Computed values

At the DFT (PBEsol) level, pyrochlore Lu₂Sn₂O₇ shows a calculated E_g (direct) of 2.711 eV.
According to DFT (PBE), cubic CsPbBr₃ (+2% equibiaxial strain in (111)) has a calculated E_g (direct) of 1.695 eV.
According to GFN1-xTB (tight binding), ordered AgCl₀.₈Br₀.₂ [C2/m, no. 12] (+3% equibiaxial strain in (001)) has a calculated E_g (direct) of 1.989 eV.
Experiment gives unstrained SiC (cubic, F-43m) a smallest direct gap of 6.0 eV (300 K). At the DFT (PBEsol) level, 15R-SiC ([0001] axis strained uniaxially by -0.5%) shows a calculated E_g (direct) of 3.152 eV.